First-principles data

Formula & System & Functional & Remark & Binding energy (positive if bound) relative to interstitial F 7.0 Å into the amorphous InGaZnO4 (Fermi level at the VBM of amorphous InGaZnO4) [eV] \\
\hline
Al substituting for Ga together with added F near the amorphous SiO$_{2}$/amorphous InGaZnO$_{4}$ interface (structural model 2) & d$_{int}$ = 4.1 Å (in a-InGaZnO$_{4}$, from interface #1) & hybrid DFT (HSE06) & one site in one model; includes a wider rearrangement of the stack; not checked against measurements & 2.48 \\